First-principles data

Calculations on MgW6O12 (R-3) with HSE yield a theoretical minimum direct energy gap of 2.17 eV and a theoretical band-gap energy (incl. SOC) of 2.16 eV.
With r²SCAN+rVV10, we obtain for BeSeO₄ (C222₁) a cell volume per atom of 11.9 Å³/atom.